Simulation summary

According to RPBE, a supported Pd_2 cluster on the θ-TaN(0001) surface with a complete NH layer in the next N positions (most stable structure located, not reacted with the substrate) (remark: the same calculation in r2SCAN+rVV10 missed its lab check; rests on an intact structure that is metastable against reacting with the surface; the flat form may be barely stable, or a saddle; an idealized termination; the flat form isn't level) has a cluster binding energy per atom vs. separated adatoms on the surface (positive = bound) of 0.44 eV, an energy to remove one atom from the cluster as an isolated adatom of 0.88 eV and an Eb/n relative to isolated gas-phase atoms (positive = bound) of 0.78 eV.
According to r²SCAN, H diffusion along the (10-11)[1-210] symmetric tilt grain boundary in hcp Ti (remark: this method missed its lab check) has an energy of the segregated solute minus that at its most stable site in bulk Ti of -0.09 eV.
According to transition-state theory on r²SCAN+rVV10, an adsorbed Co monomer on compressively strained Cu(110) (3%, biaxial) (remark: not checked against measurements; the prefactor is assumed, and may be tenfold off) has a per-path rate constant for hopping in the lowest-barrier direction at 25 °C of 8.6e+08 s⁻¹, a per-path rate constant for hopping in the lowest-barrier direction at 100 °C of 4.9e+09 s⁻¹, a per-path rate constant for hopping in the lowest-barrier direction at 250 °C of 3.5e+10 s⁻¹ and a per-path rate constant for hopping in the lowest-barrier direction at 400 °C of 1.1e+11 s⁻¹.
According to r²SCAN on HSE06 geometries, Cl on O's site next to Nb on Zr's site in monoclinic ZrO2 [P21/c] (charge 0, spin 1, on the O site with 3 Zr at a mean 2.09 Å, about C1 symmetry, nucleus: Cl with 1 Nb at 2.36 Å, 2 Zr at 2.44 to 2.62 Å and 3 O at 2.65 to 2.71 Å, part of the defect, 2.36 Å from the atom with the most spin) (remark: the isotropic part lacks core polarization; in a test radical the isotropic part was over 25% off the all-electron value) has an a_iso(³⁵Cl) of -0.70 MHz and an anisotropic ³⁵Cl hyperfine parameter b (A∥ = a + 2b) of -0.84 MHz.
At the PBEsol on r²SCAN+rVV10 geometries level, an isolated slab with 6 metal-atom layers built from bulk P21/c ZrO₂ in the (1̄11) orientation (In-doped in the top cation layer, 2 In on Zr sites and 1 oxygen vacancy per 44 Å², unpassivated) (remark: not checked against measurements) shows an energy of solution per In ion, bixbyite In₂O₃ taken up, monoclinic ZrO₂ given off of 0.166 eV per In and a vacuum-level step change ΔΔE_vac (doped minus undoped, dopant side minus opposite side) of -0.44 eV.
According to r²SCAN+rVV10, an F atom (in ClF2; bonded to Cl; F-Cl 1.64 Å) of reacted ClF3 (split into ClF2 (on O) and F (on Ti)) on clean (101)-oriented anatase-type TiO₂ surface (coverage 0.86 × 10¹⁴ cm⁻²) (remark: other products may be lower) has a height relative to the topmost heavy atom of the surface before adsorption of 1.6 Å.
At the r²SCAN+rVV10 on r²SCAN geometries level, an added Rh atom in a-MgSiO₃ (net charge +1, Fermi energy at midgap, cell average over ground-state sites) (remark: not checked against measurements; a learned potential made the glass; the glass settled further in some cells) shows an E_sol (ref. bulk Rh) of 2.55 eV and a solution energy relative to an isolated Rh atom of -3.23 eV.
At the HSE06 on r²SCAN geometries level, a Zn atom (bonded to 4 O; 3.90 Å from the defect) at an O vacancy (charge 0; the missing O was bonded to 4 Zn; nearest metals Zn at 1.5 Å, Zn at 1.5 Å, Zn at 1.9 Å, Zn at 2.4 Å and Zn at 3.4 Å) in amorphous Ga-Zn-O with Ga:Zn = 1:5 (remark: such values missed their lab check; a learned potential made the glass) shows a QCC C_Q for Zn-67 of -18.3 MHz.
According to LAK on r²SCAN geometries, Pb-substituted InGaZnO₄ (R3m, 25% of the Zn sublattice, 3.1×10²¹ cm⁻³) (gallium and zinc occupying different crystal layers, neutral dopant superlattice, r2SCAN cell parameters of the undoped host, site symmetry m (Cs), SOC excluded) (remark: not checked against measurements; the host is distorted throughout the cell) has a VBM shift upon doping, with host-core alignment of -0.307 eV, an unfolded spectral weight of the valence band maximum of 79 % and a Pb character at the top of the valence band of 1.0 %.
According to harmonic transition-state theory on r²SCAN+rVV10//rev-vdW-DF2, the reaction Ir(Me-amd)(CO)2* → Ir(CO)2* + Me-amd* on Ir(111) precovered with 7.4 Si per nm² (1.61 nm² cell, Me-amd: N,N'-dimethylacetamidinate) (remark: the same calculation in rev-vdW-DF2 missed its lab check on clean surfaces' barriers; the barrier may be far too high, as the path may not begin at the reactant's lowest pose; the path may rise further; only an estimate, as no saddle converged; may be too fast, as any rise to the separated fragments isn't counted) has a common logarithm of the reaction probability per molecule striking the surface from the gas at 300 °C of 0.0.
According to LAK on r²SCAN geometries, a Ga atom (bonded to 4 O; to 5 O without the defect; 2.51 Å from the defect) at an O vacancy holding one H (charge -1; as H on metal; the missing O was bonded to 2 In, 1 Ga and 1 Zn; nearest metals Zn at 1.9 Å, In at 2.3 Å, In at 2.3 Å, Ga at 2.5 Å and In at 3.4 Å) in amorphous In-Ga-Zn oxide (In:Ga:Zn = 1:2:1) (remark: such values missed their lab check; a learned potential made the glass; it may ionize in a larger cell; metals trap two of the electrons, and in HSE06 such forms are almost never as stable as charge +1) has a ⁷¹Ga quadrupolar coupling constant C_Q of 10.7 MHz.
According to r²SCAN+rVV10, the reaction OH* + EtOH → OEt* + H2O (surface group's replacement) on hydroxylated wurtzite ZnO(0001), with 5.6 bridging OH per nm² (1.08 nm² cell) (remark: the polar slab has an unscreened field; the saddle covers only a later part of the step) has a zero-point correction to the activation barrier, from the start of the path of -0.02 eV and a change in the transition-state energy on including ZPE, versus separated reactants of 0.03 eV.